Calculated properties

* Nb at the fcc Ir Σ5 (310)[001] symmetric tilt GB, substituting for Ir 1.8 Å from the boundary plane, one solute atom per 0.94 nm²: r2SCAN meta-GGA (remark: this method missed its lab check) E_seg relative to a substitutional site in bulk Ir (negative if bound) 0.21 eV